First-principles data

With HLE16, we obtain for the (001) surface of Ba2Ag2S2Se (space group C2/m) (5.9 Å film) a computed electronic band gap of 2.87 eV.
Calculations on monoclinic Sr$_2$In$_2$O$_5$(100) surface (space group No. 12) (9.6 Å thick layer) with r2SCAN+rVV10 yield a specific surface energy of 0.84 J/m^2.